DFT results

Within DFT-r2SCAN, SrZnAsF (P4/nmm) is found to have a bulk modulus of 60 GPa.